First-principles data

FeTaV₂O₈ (space group No. 65), double counting: following, kelvin: 600 | PBEsol+DMFT at 600 K, paramagnetic | DMFT band gap in the paramagnetic phase: 0.0 eV | largest long-lived local moment along one axis in paramagnetic DMFT: 4.6 μ_B | max. local √⟨m_z²⟩ (DMFT): 4.68 μ_B
Eu₂AgAuSb₂ (space group No. 187) | r2SCAN meta-GGA | shear modulus of elasticity: 30 GPa | elastic modulus: 76 GPa
Li₂Mn₂(SO₄)₃ (space group No. 8) | r2SCAN+U | highest magnetic moment on any atom: 4.25 μ_B | magnetization: 0.00 T | energy gain of the FM state over the most stable alternative spin configuration: -3 meV per magnetic atom
MnV₂O₇ (space group No. 176) | r2SCAN+U | highest magnetic moment on any atom: 2.56 μ_B | magnetization: 0.00 T | energy gain of the FM state over the most stable alternative spin configuration: -1 meV per magnetic atom
PbFCl-type CaHBr | r2SCAN+rVV10 | mass density: 3.47 g cm⁻³ | energy relative to competing phases: -42 meV per atom | cohesive energy of the solid: 3.56 eV atom⁻¹ [experiment: density = 3.38 g/cm³ (PbClF type, 298 K)]
LiLa₂FeO₆ (space group No. 148) | r2SCAN+U | E_f: -2.76 eV atom⁻¹
GdB9 (space group P4/mmm) | r2SCAN meta-GGA | mass density: 4.01 g cm⁻³ | energy relative to competing phases: 40 meV per atom | cohesive energy of the solid: 6.28 eV atom⁻¹ | DOS at the Fermi level: 0.04 per eV per atom
Fe₃V₃O₁₀ (space group No. 2) | r2SCAN+U | net magnetization: 0.69 μB/atom